compound  symmetry  method  remark  electron effective mass [electron masses]
trigonal indium gallium aluminum nitride (In2GaAl3N6)  P31m  DFT (r2SCAN)  -  0.20
Hf2PtS6  P-3m1  GLLB-SC  -  0.63
monoclinic lanthanum silver oxide (La3AgO6)  P2/m  rMS-RPBEl  doubtful  1.51
monoclinic K4H2SeSI2  Pm  DFT (r2SCAN)  -  0.37
orthorhombic Ca2Cd2AsS2Cl  Imm2  WC  -  0.16
trigonal lanthanum yttrium copper selenide (LaYCu2Se4)  P-3m1  DFT-PBEsol  -  0.71
cubic Mg-Hf-Ir-Ga compound MgHfIrGa  F-43m  DFT (r2SCAN)  -  1.42
In2HfN2  R-3m  rVV10  doubtful: the gap is so narrow that the bands may be inverted  0.90
LiBrF2  R-3m  DFT-PBEsol  -  0.82
CaGe2Br6  R-3m  rVV10  -  0.39
Ga2Al2BN5  R3m  hybrid DFT (HSE06)  -  0.41
trigonal rubidium strontium rhodium fluoride (RbSrRhF6)  P312  HISS  doubtful  3.80